Calculated properties

With a learned potential, harmonic, on a structure that the potential relaxed and DFT didn't, we obtain for hexagonal AlHf2B6 (space group P6/mmm, no. 191) a MLIP-predicted lowest ω_opt(Γ) (< 0 if imaginary) of 115 cm^-1, a maximum phonon frequency at Γ from a machine-learned interatomic potential (no NAC) of 889 cm^-1, a MLIP-predicted frequency of the softest cell-doubling mode (negative for an unstable mode) of 29 cm^-1, an imaginary soft-mode frequency from an ML potential (most negative value, 0 if none) of 0 cm^-1, a phonon ω_max (MLIP) of 889 cm^-1 and a MLIP-predicted mean phonon wavenumber of 486 cm^-1. Calculations on an orthorhombic RhPd2Te3(001) slab (space group Pnma, no. 62) with r²SCAN yield an E_surf of 0.50 J/m^2. With GGA-PBEsol, we obtain for In3N2 (space group P3m1) a heat of formation of 0.05 eV per atom. Calculations on Mn2O3 (space group Pbca) with r²SCAN+U yield an oxygen evolution overpotential η of 0.76 V, a ΔG_O* − ΔG_OH* of 1.99 eV, an OH* binding free energy ΔG_OH of 0.38 eV and an absolute deviation of the OH* → O* reaction free energy from 1.6 eV of 0.39 eV. With r²SCAN, we obtain for monoclinic In2ZnGeN4 (space group Pc, no. 7) an incompressibility of 159 GPa. With r²SCAN+U, we obtain for orthorhombic VMg2O3 (space group Immm, no. 71) a magnetic moment of 0.00 μ_B/atom. Calculations on MgV2F12 (space group R-3) with r²SCAN+U+rVV10 yield a theoretical density of 3.28 g/cm^3 and an energy relative to competing phases of -24 meV per atom. With r²SCAN, we obtain for a hexagonal SnIrNi(11-20) slab (space group P6_3/mmc, no. 194) an adsorption energy of intact H2S (r²SCAN) of -0.57 eV. With r²SCAN, we obtain for the (001) surface of Cs2La6Ge5Se7 (space group P1) an E_surf of 0.21 J/m^2. Calculations on LiY2Mg10Si (space group P4/nmm) with r²SCAN yield a calculated VBM–CBM gap of 0.00 eV. With r²SCAN, we obtain for orthorhombic NiWB (space group Cmcm, no. 63) (no spin) a heat of formation of -0.28 eV per atom. With r²SCAN, we obtain for monoclinic Ga4CaGe2 (space group C2, no. 5) (no spin) a theoretical density of 5.38 g/cm^3, a cohesive energy of the solid of 3.25 eV per atom and an electronic density of states at the Fermi level N(E_F) of 0.125 per eV per atom. With r²SCAN, we obtain for hexagonal Au11Pt4Ba3 (space group P-62m, no. 189) a heat of formation of -0.51 eV per atom. With r²SCAN, we obtain for Sc6B8NF (space group P3m1) a magnetic moment of 0.00 μ_B/atom. Calculations on Cu2CdSiTe4 (space group I-4) with HSE06 yield a magnetic moment of 0.00 μ_B/atom. With r²SCAN, we obtain for a Li interstitial in monoclinic V2CaO6 (space group C2/m, no. 12) (remark: may include the filling of a band) an E_b of one added Li atom of 2.00 eV and an intercalation voltage for one added Li atom of 2.00 V. Calculations on orthorhombic CrLiSiO4 (space group Cmcm, no. 63) with r²SCAN+U yield a heat of formation of -2.69 eV per atom. Calculations on a neutral Se monovacancy in rhombohedral Sc2GeSe4 (space group R-3m, no. 166) with r²SCAN+rVV10 yield a vacancy-induced Δμ_tot of 0.00 μ_B. With r²SCAN+rVV10, we obtain for orthorhombic BeHf3Si2Te (space group Cmcm, no. 63) a magnetic moment of 0.00 μ_B/atom. Calculations on AlSi4C4N (space group P3m1) with HSE06 yield a calculated VBM–CBM gap of 2.43 eV. Calculations on Li3Ag14IBr18 (space group P31m) with r²SCAN+D4 yield a magnetic moment of 0.00 μ_B/atom. Calculations on the (001) surface of La5Al4Br4 (space group I4/mcm) with r²SCAN (remark: on (001), nearest to Al and La) yield an adsorption energy ΔE_ads of H2 dissociated into neighboring fragments, calculated with r2SCAN of -0.99 eV. Calculations on a triclinic AgIn5Hf2B8O24(110) slab (space group P-1, no. 2) with r²SCAN (remark: may be polar) yield an E_surf of 1.09 J/m^2. With GGA-PBEsol, we obtain for orthorhombic Pt8K2Ge (space group Amm2, no. 38) a theoretical density of 13.87 g/cm^3 and an electronic density of states at the Fermi level N(E_F) of 0.84 per eV per atom. With r²SCAN, we obtain for 2H-NbSe2 (no spin) a heat of formation of -0.99 eV per atom. Calculations on an orthorhombic ZrHf2O6(100) slab (space group Pca2_1, no. 29) with r²SCAN yield an E_surf of 1.65 J/m^2. With HSE06, we obtain for monoclinic V3BiO9 (space group C2/m, no. 12) a calculated E_g (with SOC) of 2.53 eV. Calculations on GaF3 (space group Cmcm) with r²SCAN yield a magnetic moment of 0.00 μ_B/atom. With r²SCAN, we obtain for tetragonal Sc2La2BaSi2S (space group P4/mmm, no. 123) a cell volume per atom of 27.8 A^3/atom. Calculations on the (001) surface of MgFe2O4 (space group P4122) with the study of adsorption in HSE06+D4 (starting from r²SCAN's structures) yield an adsorption energy E_ads of CH3 calculated using HSE06 with the D4 dispersion correction of -0.15 eV. With GGA-PBEsol, we obtain for monoclinic MgYF5 (space group C2/c, no. 15) an incompressibility of 88 GPa. With HSEsol, we obtain for tetragonal CaBaCsH3S (space group P4/nmm, no. 129) a magnetic moment of 0.00 μ_B/atom.